Simulation summary

Rb2TiO2(OH)2 (211) [C2/c]
functional: r²SCAN
surface energy σ: 0.29 J m-2

La4Pt6O19 [P-3m1]
functional: r²SCAN
shear modulus μ: 62 GPa
Young's modulus: 160 GPa

ScRhGe [P-62m]
functional: r²SCAN
V/N: 16.5 Å3/atom

Cu2MgAl3PS5 [P-4]
functional: r²SCAN
net magnetic moment μ: 0.00 μ_B/atom

TaNbN2 [P-6]
functional: r²SCAN
ρ_calc: 11.00 g/cm3
energy relative to competing phases: -1 meV/atom
atomization energy per atom: 7.35 eV/atom
density of states at the Fermi level: 0.11 per eV per atom

Pb3HfO8 [P2]
functional: G₀W₀@r²SCAN
calculated electronic energy gap Eg in the G0W0 approximation: 1.81 eV

Ga2SeO6 [P42/mnm]
functional: r²SCAN
bulk elastic modulus: 216 GPa

Sm3Cu3Sb4 [I-43d]
functional: r²SCAN+rVV10
formation enthalpy: -0.90 eV/atom

SrMgB2O5 [P21]
functional: r²SCAN
net magnetic moment μ: 0.00 μ_B/atom

Ti2Ge [P-62m]
functional: r²SCAN
ρ_calc: 5.74 g/cm3
energy relative to competing phases: -4 meV/atom
atomization energy per atom: 5.09 eV/atom
density of states at the Fermi level: 0.54 per eV per atom

Pb3TaF11 [Cmcm]
functional: HSE
calculated Eg (direct): 6.44 eV

orthorhombic PtSi [Pnma]
functional: r²SCAN+rVV10
shear modulus μ: 79 GPa
Young's modulus: 210 GPa